Computed values

| Formula | Symmetry | Theory | Result |
|---|---|---|---|
| tetragonal ZnSiBi<sub>2</sub> | #122 | PW91 | DOS near E<sub>F</sub> (about ±0.4 eV) 0.090 states/eV per atom |
| orthorhombic RuNiSi<sub>2</sub> | #31 | DFT (PBE) | a-axis lattice constant 3.048 angstrom; unit-cell parameter b 5.463 angstrom; cell parameter along the c axis 6.247 angstrom; crystal density 6.894 g cm⁻³; nearest-neighbor distance averaged over all atoms 2.353 angstrom; closest atom–atom distance 2.349 angstrom |